| compound | space group | method | energy separation ΔE to the next valence band [eV] |
|---|---|---|---|
| Cs5P5Se12 | P-4 | r²SCAN+rVV10 | 0.13 |
| Sr4GeP4 | P-43n | r²SCAN+rVV10 | 0.00 |
| Hg2VO3(AsO4) | Cm | r2SCAN | 0.62 |
| Y6UO12 | R-3 | r2SCAN | 0.00 |
| LiTlPtO4 | Imma | r2SCAN | 0.10 |
| C14H11N2NdO11 | P-1 | r²SCAN+rVV10 | 0.00 |
| Ho(CH3ON)2(HCO2)3 | C2 | r2SCAN | 0.06 |
| NaCaLaF6 | P3 | r2SCAN | 0.00 |